Calculated properties

DFT (PBEsol) gives a neutral vacancy on the As sublattice (VAs) in tetragonal Sr₂AsF (space group P4/mmm) (biaxially strained by -3% in the (001) plane (ordered-cell indices), supercell of 32 atoms) a mean radial displacement of the defect's first coordination shell (positive outward) of 0.070 angstrom and a maximum atomic displacement in the host lattice of 0.071 angstrom.
DFT (PBE) predicts that a neutral Ge-on-Si antisite defect (GeSi) (site 1 of 3) in monoclinic SiGe (space group C2/m) (36-atom simulation cell) has a mean radial displacement of the defect's first coordination shell (positive outward) of 0.043 angstrom and a maximum atomic displacement in the host lattice of 0.046 angstrom.
r2SCAN meta-GGA gives a neutral vacancy on the Si sublattice (VSi) in 3R-CaSi₂ (space group R-3m) (48-atom simulation cell) a mean radial displacement of the defect's first coordination shell (positive outward) of 0.011 angstrom and a maximum atomic displacement in the host lattice of 0.142 angstrom.
DFT (PBE) predicts that a neutral vacancy on the Ba sublattice (VBa) in orthorhombic BaTiO₃ (space group Cmm2) ((110)-oriented, in-plane biaxial strain of +2.4%, supercell size 30 atoms) has a mean radial displacement of the defect's first coordination shell (positive outward) of 0.050 angstrom and a maximum atomic displacement in the host lattice of 0.103 angstrom.
DFT (PBEsol) predicts that a neutral vacancy on the Si sublattice (VSi) in tetragonal HfSiS (space group P4/nmm) ((001)-oriented, in-plane biaxial strain of -1%, supercell size 24 atoms) has a mean radial displacement of the defect's first coordination shell (positive outward) of -0.020 angstrom and a maximum atomic displacement in the host lattice of 0.081 angstrom.
DFT (PBEsol) gives a neutral vacancy on the Cl sublattice (VCl) in cubic Sr₃AsCl₃ (space group Pm-3m) (28-atom simulation cell) a mean radial displacement of the defect's first coordination shell (positive outward) of 0.032 angstrom and a maximum atomic displacement in the host lattice of 0.032 angstrom.
DFT (PBE) gives a neutral vacancy on the Cd sublattice (VCd) (site 5 of 5) in trigonal Cd₅HgTe₆ (space group P3m1) (36-atom simulation cell) a mean radial displacement of the defect's first coordination shell (positive outward) of -0.201 angstrom and a maximum atomic displacement in the host lattice of 0.266 angstrom.
r2SCAN meta-GGA gives a neutral vacancy on the Si sublattice (VSi) (site 2 of 4) in orthorhombic ZrTiSi₄ (space group Amm2) (30-atom simulation cell) a mean radial displacement of the defect's first coordination shell (positive outward) of -0.063 angstrom and a maximum atomic displacement in the host lattice of 0.329 angstrom.